{"formula": "amorphous SiO2 with 4.1 OH per nm²", "case": "band of the Hf-Cl stretch of Cl bonded to Hf (one mode per cell) at the reacting site before the step (O)2HfCl2* + H2O → (O)2HfCl(OH)* + HCl (earlier: HfCl4 binds at O-H and loses Cl as HCl, then the grafted group loses Cl as HCl to another O-H), 1.5 nm² cell", "xc": "rev-vdW-DF2", "remark": "one small patch, and a learned potential made the glass", "average length of the stretching bonds [Å]": 2.317}